Crystal & Space group & Theory & Result \\
\hline
La2Rh9B6 & P6/mmm & DFT (PBE) & average volume per atom 14.1 Å³/atom \\
NbWOsB & Cmc2_1 & r2SCAN meta-GGA & ΔE_f -0.34 eV per atom \\